DFT results

Q: What does PBE0-D3(BJ) on r2SCAN+rVV10 geometries give for the reaction Si-Si + HCl → Si-Cl + H-Si of one molecule with one Si-Si bond in a-Si:H with C_H = 10 at.% (simulation cell: H$_{12}$Si$_{108}$) (at one 2.33 Å bond picked for a low transition state, with the attacked Si bonded to 4 Si, and the leaving Si to 4 Si at angles of 89°, 111° and 134° to the bond) (remark: a learned potential made the glass)?
A: The theoretical electronic gap of the cell at k = 0 before the gas molecule enters is 2.33 eV, the theoretical cell bandgap at the Γ point with the molecule adjacent, prior to reaction is 2.33 eV, the theoretical HOMO–LUMO gap of the transition-state cell at Γ is 2.33 eV and the theoretical zone-centre energy gap of the cell at the product geometry is 2.35 eV.